1. AuLaSrS3 in Cmcm, #63, lattice fixed to that of SrYAuS3: DFT-HSE06 calculated band gap 2.5 eV
2. Bi2Se3 in C2/m, #12: DFT (LDA) calculated band gap 0.2 eV; vs lab value: Bi2Se3 (phase not stated): band gap 0.3 eV (approximate value)
3. Nb4C2SeSTe2 in Cm, #8, under biaxial strain of +1.5% in the (100) plane, other dimensions fixed: optPBE-vdW calculated band gap 0.0 eV
4. Al5ScN6 in P-4m2, #115, (110) plane strained biaxially by -0.8%: DD-RSH-CAM calculated band gap 4.6 eV
5. CdPt2YCa in C2, #5: DFT-HSE06 calculated band gap 0.0 eV
6. InBF4 in I-42m: MS2 calculated band gap 4.5 eV
7. Ag3InSb2 in I4/mmm: rev-vdW-DF2 calculated band gap 0.0 eV
8. PtHfSSe3 in P3m1, #156, (0001) plane strained biaxially by +4.5%: SCAN calculated band gap 0.5 eV